We ran r2SCAN on Ba6CeO8 (#225) (T = 300 K) and found that its cubic forces at classical thermal displacements percent of harmonic is 18, its four phonon percent of heat carrying phonons scattering is 16 and its tunnelling percent of conductivity is 20.